Calculated properties

We ran DFT-r2SCAN on Gd2O2(CO3) (space group Cmcm) and found that its electron effective mass along a is 2.3 mₑ, its electron effective mass along [010] is 2.6 mₑ and its electron effective mass m_e* along the c direction is 6.9 mₑ.
We ran DFT-r2SCAN on NpNa5O4 (space group #12) and found that its electron effective mass along [010] is 0.31 mₑ, its effective mass of electrons at an angle of 17° to the crystallographic a axis is 4.1 mₑ and its conduction-band effective mass at 17° from the normal to the (001) plane is 5.6 mₑ.
When Li3TeS3Br (space group #160) is calculated with DFT-r2SCAN, the in-plane (ab) electron effective mass is 0.44 mₑ and the electron effective mass m_e* along the c direction is 0.65 mₑ.
We ran DFT-r2SCAN on PuBiLi2S4 (space group #10) and found that its effective mass of electrons at an angle of 5° to [101] is 9.2 mₑ, its electron effective mass along [010] is 16 mₑ and its effective mass of electrons at an angle of 8° to [10−1] is 46 mₑ.
We ran r²SCAN+rVV10 on C6N4S2Cl2 (space group #14) and found that its electron effective mass along [010] is 0.77 mₑ, its m_e* at 6° from the (100) plane normal is 5.7 mₑ and its electron effective mass m_e* at 6° from c is 23 mₑ.
We ran r²SCAN+rVV10 on Ba2GeAsN (space group #11) and found that its electron effective mass along [010] is 0.11 mₑ, its effective mass of electrons at an angle of 6° to [10−1] is 0.83 mₑ and its m_e* at 23° from the (100) plane normal is 1.5 mₑ.
When SnLi2N2 (space group #164) is calculated with DFT-r2SCAN, the in-plane (ab) electron effective mass is 0.26 mₑ and the electron effective mass m_e* along the c direction is 0.32 mₑ.
When Ga2BaSb2O7 (space group #155) is calculated with DFT-r2SCAN, the in-plane (ab) electron effective mass is 0.65 mₑ and the electron effective mass m_e* along the c direction is 41 mₑ.
We ran DFT-r2SCAN on YPS (space group Pnma) and found that its electron effective mass along a is 0.13 mₑ, its electron effective mass along [010] is 0.57 mₑ and its electron effective mass m_e* along the c direction is 28 mₑ.
We ran DFT-r2SCAN on CrBeEr3S7 (space group #173) and found that its in-plane (ab) electron effective mass is 9.7 mₑ and its electron effective mass m_e* along the c direction is 1.3 mₑ.
We ran DFT-r2SCAN on KLiO (space group Pnma) and found that its electron effective mass m_e* along the c direction is 0.39 mₑ, its electron effective mass along a is 0.52 mₑ and its electron effective mass along [010] is 0.59 mₑ.
When CrNaCl4 (space group #15) is calculated with r²SCAN+U+rVV10, the effective electron mass m*_e (∥ [101]) is 8.7 mₑ, the effective mass of electrons at an angle of 11° to [10−1] is 9.4 mₑ and the electron effective mass along [010] is 38 mₑ.
We ran DFT-r2SCAN on UY2Ba3O9 (space group #164) and found that its electron effective mass m_e* along the c direction is 40 mₑ.
We ran DFT-r2SCAN on Ba2BeO3 (space group Cmce) and found that its electron effective mass m_e* along the c direction is 0.66 mₑ, its electron effective mass along a is 0.78 mₑ and its electron effective mass along [010] is 1.0 mₑ.
We ran r²SCAN+rVV10 on P2TeS8 (space group #12) and found that its effective mass of electrons at an angle of 26° to [101] is 0.073 mₑ, its effective electron mass m*_e (∥ [10−1]) is 3.3 mₑ and its electron effective mass along [010] is 19 mₑ.
We ran r²SCAN+rVV10 on NaH2SI (space group Pmma) and found that its electron effective mass m_e* along the c direction is 0.31 mₑ, its electron effective mass along [010] is 0.39 mₑ and its electron effective mass along a is 0.46 mₑ.
When FeK2GeTe4 (space group #121) is calculated with r²SCAN+rVV10, the in-plane (ab) electron effective mass is 0.35 mₑ and the electron effective mass m_e* along the c direction is 0.51 mₑ.
When C8H12Ag2FeN4O2S2 (space group P21/c) is calculated with r²SCAN+rVV10, the electron effective mass m_e* at 12° from c is 0.45 mₑ, the m_e* at 12° from the (100) plane normal is 0.84 mₑ and the electron effective mass along [010] is 0.98 mₑ.
We ran DFT-r2SCAN on LaBaIO6 (space group #149) and found that its in-plane (ab) electron effective mass is 0.68 mₑ and its electron effective mass m_e* along the c direction is 0.58 mₑ.
When CoB2O4 (space group C2/c) is calculated with r²SCAN+U, the electron effective mass m_e* along the c direction is 12 mₑ.
When MgYbK2P2 (space group #115) is calculated with r²SCAN+rVV10, the in-plane (ab) electron effective mass is 0.46 mₑ and the electron effective mass m_e* along the c direction is 0.58 mₑ.
We ran r²SCAN+rVV10 on ordered Cs0.5K0.5MgP (space group #99) and found that its in-plane (ab) electron effective mass is 0.29 mₑ and its electron effective mass m_e* along the c direction is 0.37 mₑ.
We ran r²SCAN+U on MnCs3O4 (space group #44) and found that its electron effective mass along [010] is 7.1 mₑ, its electron effective mass along a is 8.4 mₑ and its electron effective mass m_e* along the c direction is 15 mₑ.
We ran r²SCAN+rVV10 on C16H18ClN3O2 (space group #2) and found that its effective mass of electrons at an angle of 2° to the crystallographic a axis is 17 mₑ.
We ran r²SCAN+rVV10 on HgAl2Te4 (space group I-4) and found that its in-plane (ab) electron effective mass is 0.26 mₑ and its electron effective mass m_e* along the c direction is 0.37 mₑ.
When PbCl2-type BaBrCl is calculated with r²SCAN+rVV10, the electron effective mass along [010] is 0.61 mₑ, the electron effective mass along a is 0.62 mₑ and the electron effective mass m_e* along the c direction is 0.66 mₑ.
When Pb2Cd(BO3)2 (space group C2/m) is calculated with DFT-r2SCAN, the m_e* at 4° from the (100) plane normal is 0.40 mₑ, the electron effective mass m_e* at 4° from c is 0.61 mₑ and the electron effective mass along [010] is 0.69 mₑ.
We ran r²SCAN+U on CeLa3O4Cl4 (space group #25) and found that its electron effective mass along a is 1.5 mₑ, its electron effective mass along [010] is 1.8 mₑ and its electron effective mass m_e* along the c direction is 3.5 mₑ.
We ran r²SCAN+rVV10 on Ac2TeSe2 (space group #164) and found that its in-plane (ab) electron effective mass is 0.50 mₑ and its electron effective mass m_e* along the c direction is 0.38 mₑ.
We ran DFT-r2SCAN on W2ErLiO8 (space group #13) and found that its electron effective mass along [010] is 3.3 mₑ, its effective mass of electrons at an angle of 10° to the crystallographic a axis is 4.9 mₑ and its conduction-band effective mass at 10° from the normal to the (001) plane is 12 mₑ.
When IrCdCa2O6 (space group #148) is calculated with DFT-r2SCAN, the in-plane (ab) electron effective mass is 2.9 mₑ and the electron effective mass m_e* along the c direction is 2.2 mₑ.
When Sn2SiSe4 (space group #14) is calculated with r²SCAN+rVV10, the m_e* at 25° from the (100) plane normal is 0.26 mₑ, the electron effective mass along [010] is 0.50 mₑ and the effective mass of electrons at an angle of 2° to [10−1] is 2.6 mₑ.